Calculated properties

| compound | system | method | force on strontium directed back towards the surface at 7.85 fs [eV/Å] | force on strontium directed back towards the surface at 16.09 fs [eV/Å] | force on strontium directed back towards the surface at 23.66 fs [eV/Å] | force on strontium directed back towards the surface at 33.55 fs [eV/Å] | force on strontium directed back towards the surface at 41.9 fs [eV/Å] | force on strontium directed back towards the surface at 51.72 fs [eV/Å] |
|---|---|---|---|---|---|---|---|---|
| bare tetragonal SrTiO3(001), TiO2-ended | recoil ejection of Sr from the surface, T = 0 K, cell area A = 1.21 nm², E_recoil = 21.69 eV, outward and ⊥ surface, Sr bound to 12 substrate O atoms, height −1.85 Å relative to the topmost atom, single trajectory | r2SCAN molecular dynamics | 3.86 | 7.83 | 5.31 | -0.17 | -1.25 | -0.29 |